Calculated properties

AlGa2LuSe6 [R3, rhombohedral] | PBEsol | hole effective mass (harmonic mean over directions) 0.721 m0
ordered Hf0.25Ti0.75O2 [Cm, monoclinic], -1% biaxial strain in the (100) plane | PBEsol | hole effective mass (harmonic mean over directions) 1.409 m0 | E_strained − E_unstrained 1.529 meV per atom | average in-plane normal stress (+ tensile, − compressive) -1.917 GPa
cubic barium dichloride [Fm-3m, cubic], -0.75% uniaxial strain along [001] | r2SCAN | hole effective mass (harmonic mean over directions) 1.241 m0
elemental selenium (Se) [P3_121, trigonal] | PBEsol | hole effective mass (harmonic mean over directions) 0.225 m0 [lab value: hole mass = 1.4 m_e (trigonal, density-of-states)]
gallium(II) telluride (GaTe), isolated sheet | r2SCAN+rVV10 | hole effective mass (harmonic mean over directions) 1.933 m0
Ba2HfZrO6 [P4/mmm], -2.4% biaxial strain in the (110) plane, other dimensions held | PBEsol (remark: doubtful) | hole effective mass (harmonic mean over directions) 1.219 m0
TiSiC2 [P3m1, trigonal] | PBEsol | hole effective mass (harmonic mean over directions) 0.585 m0
Zn2GaAl3O8 [R-3m] | PBEsol (remark: doubtful) | hole effective mass (harmonic mean over directions) 0.849 m0
In5BN6 [P31m] | SCAN | hole effective mass (harmonic mean over directions) 0.162 m0
BaSc2ZrO6 [P4/mmm], on the lattice of BaAl2ZrO6 | r2SCAN (remark: doubtful) | hole effective mass (harmonic mean over directions) 0.879 m0
HfGeSi2O8 [R3m, rhombohedral] | PBE | hole effective mass (harmonic mean over directions) 1.786 m0
carborundum (SiC) [P3m1, trigonal], at 1.5 GPa | PBE+D3 | hole effective mass (harmonic mean over directions) 0.575 m0 [lab value: SiC (6H, P63mc) at ambient pressure: hole mass = 1 m_e]
GaBiO3 [R-3c, rhombohedral] | PBE | hole effective mass (harmonic mean over directions) 1.027 m0
h-boron nitride | LDA (remark: doubtful) | hole effective mass (harmonic mean over directions) 0.916 m0
alumotantite (aluminium tantalate), -2% biaxial strain in the (100) plane | PBE (remark: doubtful: the k-points may have missed a band edge, or a crossing of bands) | hole effective mass (harmonic mean over directions) 1.488 m0
KO3Cl [Pnma, orthorhombic], +2.25% shear strain between [001] and [100] | r2SCAN (remark: doubtful) | hole effective mass (harmonic mean over directions) 9.089 m0
ordered Cd0.5Zn0.5Te [Cm, monoclinic], +3% biaxial strain in the (001) plane, other dimensions held | r2SCAN | hole effective mass (harmonic mean over directions) 0.255 m0 | average in-plane normal stress (+ tensile, − compressive) 2.580 GPa
bismuth selenide iodide (BiSeI) [Pnma, orthorhombic], +0.8% uniaxial strain along [010] | PBE+D3(BJ) (remark: doubtful) | hole effective mass (harmonic mean over directions) 0.735 m0
HfZr3Se8 [P1] | PBEsol (remark: doubtful: the gap is so narrow that the bands may be inverted) | hole effective mass (harmonic mean over directions) 0.316 m0
In5PS4Cl2 [Amm2] | LAK | hole effective mass (harmonic mean over directions) 0.479 m0
LiPSe2 [Cc, monoclinic], +0.8% biaxial strain in the (100) plane | PBEsol | hole effective mass (harmonic mean over directions) 0.372 m0 | E_strained − E_unstrained 0.658 meV per atom | average in-plane normal stress (+ tensile, − compressive) 0.585 GPa
PbSrRb2Br6 [P2_1/c, monoclinic], -3.6% uniaxial strain along [100] | LDA | hole effective mass (harmonic mean over directions) 0.502 m0
Al4YBN6 [P3m1, trigonal] | GLLB-SC | hole effective mass (harmonic mean over directions) 0.977 m0
ZnPt3O6 [Cmmm, orthorhombic] | rSCAN (remark: doubtful) | hole effective mass (harmonic mean over directions) 0.831 m0
Hf5SnN8 [R-3m, rhombohedral] | PBE | hole effective mass (harmonic mean over directions) 0.638 m0
scandium orthoaluminate (ScAlO3) [R32, rhombohedral] | PBE (remark: doubtful) | hole effective mass (harmonic mean over directions) 1.826 m0
8H-zinc(II) sulfide [P6_3mc, hexagonal] | PBE | hole effective mass (harmonic mean over directions) 0.398 m0 [lab value: ZnS (phase not stated): hole mass = 0.59 m_e]
ordered Rb0.5K0.5AlH4 [Cmmm, orthorhombic] | PBEsol | hole effective mass (harmonic mean over directions) 0.795 m0
zinc(II) selenide (ZnSe) [P6_3mc, hexagonal] | PBE | hole effective mass (harmonic mean over directions) 0.233 m0 [lab value: ZnSe (zincblende, F-43m): hole mass = 0.6 m_e (300 K)]
ordered CsGe0.5Sn0.5Cl3 [P4/mmm, tetragonal] | PBEsol (remark: doubtful: the gap is so narrow that the bands may be inverted) | hole effective mass (harmonic mean over directions) 0.049 m0
GeSi2O6 [C2, monoclinic], +2.4% uniaxial strain along [001] | GLLB-SC (remark: doubtful) | hole effective mass (harmonic mean over directions) 3.494 m0
HgCdMgSe3 [P3m1, trigonal], +1.6% biaxial strain in the (11-20) plane | PBEsol+D3(BJ) (remark: doubtful: the gap is so narrow that the bands may be inverted) | hole effective mass (harmonic mean over directions) 0.124 m0